Computed values

Ag1 Al1 Y1 in Pnma by N12 -> V/N 21.0 Å³/atom
L10 NiFe in P4/mmm, +6.75% shear deformation between [001] and [110] by hybrid DFT (HSE06) -> DOS near EF (about ±0.2 eV) 0.440 states/eV per atom, spin polarization near the Fermi level -55.94 %, maximum local spin moment 3.158 Bohr magnetons; vs experiment: unstrained Fe0.5Ni0.5 (alloy, Fm-3m): ordered moment 2.6 μB (for Fe, neutron diffraction and magnetometry)
CH4N2S in P21/c, 4 GPa by HSE06+D3 -> calculated band-gap energy 5.23 eV
La3Fe2Ge4 in C2/m by DFT (PBEsol) -> total magnetic moment per atom 0.08 μ_B/atom
Bi1 Cl6 Ga1 in R-3 by DFT (PBEsol) -> second-order elastic constant C33 56.34 GPa, second-order elastic constant C44 26.07 GPa, Poisson's ratio (Hill) 0.236, speed of sound (longitudinal, polycrystalline) 3.481 km/s, isotropic aggregate VS 2.046 km/s, Debye characteristic temperature from elastic data 232.4 K
inverse spinel Mg2TiO4 in Imma, +3% biaxial strain in the (001) plane, other dimensions held by PET-MAD-S 1.6 (machine-learned potential) -> E_strain 19.92 meV atom⁻¹, mean biaxial stress (tension positive) 9.388 GPa
Mg1 Mo2 O8 Pb1 in I-4 by hybrid DFT (HSE06) -> calculated band-gap energy 3.24 eV
AgIn5 in I4/mcm, at 3 GPa by hybrid DFT (HSE06) -> calculated band-gap energy 0.00 eV